Simulation summary

Crystal	Space group	Case	Functional	Remark	Result
Li6Sb2SeS5	P1	-	PET-OMat-S (machine-learned potential)	-	volume 21.2 Å³/atom
NaAgRe2O8	I-4	-	PBEsol	-	εs 8.4
selenium monosulfide (SeS)	P4/mmm	(001) slab, t_film = 16.5 Å	LDA	-	surface energy per unit area 0.25 J/m²
C15 HfZn2	Fd-3m	Nb substituting for Hf, 1 in 8	PBE	doubtful	density of states within about 0.4 eV of the Fermi energy 0.874 states/eV per atom
strontium hydride (SrH2)	-	(111) thin film, ~10 Å thick	r²SCAN	-	IP 4.38 eV
Mg14SiGeN12	I222	-	BLYP	-	directionally averaged hole effective mass (harmonic mean) 1.221 m₀
Ba2Mg4Pb3Sb	P-4m2	-	r2SCAN+rVV10	-	density of states within about 0.4 eV of the Fermi energy 0.193 states/eV per atom
AgCu2Al	Cmmm	substitutional platinum on the copper site (Pt_Cu), substitution level 1/16	PBE	-	density of states within about 0.4 eV of the Fermi energy 0.290 states/eV per atom